| Crystal | Symmetry | Method | Remark | Result |
|---|---|---|---|---|
| aluminum monotelluride | Fm-3m | PET-OMAD-S (machine-learned potential) | - | highest zone-centre vibration of the computed cell 169.8 cm⁻¹ |
| Ta3VGa4 | Cm | SevenNet-0 (machine-learned potential) | - | highest zone-centre vibration of the computed cell 260.8 cm⁻¹ |
| Hf2H4SeS3 | Cm | HSE06+D3(BJ) | doubtful: the cell may not be fully relaxed | highest zone-centre vibration of the computed cell 4288 cm⁻¹ |
| KLaSTe | R3m | DFT (r2SCAN) | - | highest zone-centre vibration of the computed cell 205.4 cm⁻¹ |
| PbB2ZrS3O3 | P1 | DFT (r2SCAN) | - | highest zone-centre vibration of the computed cell 1269 cm⁻¹; energy of mixing from PbB2ZrO6 and PbB2ZrS6 in the R-3 structure -7.511 meV/atom |
| BaSrCrTaO6 | F-43m | hybrid DFT (HSE06) | not the ground state | highest zone-centre vibration of the computed cell 848.2 cm⁻¹; largest spin moment on one atom 2.582 μB; energy of mixing from Sr2CrTaO6 and Ba2CrTaO6 in the I4/m structure 7.104 meV/atom |
| Ca2IrPtZn | Cm | PET-OMAD-S (machine-learned potential) | - | highest zone-centre vibration of the computed cell 241.8 cm⁻¹ |
| barium orthogermanate | Pnma | rigid-ion Morse (force field) | - | highest zone-centre vibration of the computed cell 890.5 cm⁻¹ |
| LaLuNb2O8 | I-4 | hybrid DFT (HSE06) | - | highest zone-centre vibration of the computed cell 826.1 cm⁻¹ |
| Cd2HgZnSeS3 | Pmm2 | hybrid DFT (HSE06) | - | highest zone-centre vibration of the computed cell 296.5 cm⁻¹; energy of mixing from Cd2HgZnSe4 and Cd2HgZnS4 in the Pmm2 structure 6.225 meV/atom |
| Sr3CaAu4P4 | C2/m | DFT (r2SCAN) | - | highest zone-centre vibration of the computed cell 307.9 cm⁻¹; energy of mixing from SrAuP and CaAuP in the P63/mmc structure 5.080 meV/atom |
| LiCuGa2SeS3 | Cm | DFT (r2SCAN) | - | highest zone-centre vibration of the computed cell 420.5 cm⁻¹; energy of mixing from LiCuGa2Se4 and LiCuGa2S4 in the I-42m structure 3.720 meV/atom |